{"compound": "gas-phase ligand exchange Ir(acac)(cod) + Al(CH3)3 → Ir(CH3)(cod) + Al(acac)(CH3)2", "system": "acac: acetylacetonate, cod: 1,5-cyclooctadiene", "method": "PW6B95-D3(BJ)//ωB97X-D3(BJ)", "remark": "not checked against measurements; a lower saddle may exist", "enthalpy of the singlet transition state for step 2 of 2 relative to the separated reactants at 298 K [kJ mol⁻¹]": -100.9}
{"compound": "the gas-phase ligand exchange Co(CH2CHCH2)(CO)3 + Al(C2H5)3 → Co(C2H5)(CO)3 + Al(CH2CHCH2)(C2H5)2", "method": "r2SCAN-D4//ωB97X-D3(BJ)", "remark": "not checked against measurements; a lower saddle may exist", "enthalpy of the singlet transition state for step 2 of 2 relative to the separated reactants at 298 K [kJ mol⁻¹]": 53.0}